Calculated properties

Within PET-OMat-S (machine-learned potential), MnIrCoGe (space group F-43m) (at 6 GPa) (remark: without LO-TO splitting) is found to have a highest optical phonon frequency at Γ of 254 cm^-1. LaLuO3 (lanthanum lutetium oxide) (space group P3m1) (at 6 GPa) was studied in PET-OMat-S (machine-learned potential), where its average volume per atom equals 14.0 A^3/atom. Within G0W0+BSE, AgSbF6 (silver hexafluoroantimonate(V)) (space group R-3) is found to have a lowest direct exciton binding energy of 1.454 eV and a RI at 589 nm (incl. excitons) of 1.489. Ba2LaBiO6 (space group R-3) was studied in GGA-PBEsol, where its average volume per atom equals 16.8 A^3/atom.